r2SCAN gives Al₂CeCu₃ (Cmmm, No. 65) a net spin moment of 0.00 μB per atom.
r2SCAN predicts that Au₂Ca₂Pb (P4/mbm, No. 127) has a net spin moment of 0.00 μB per atom.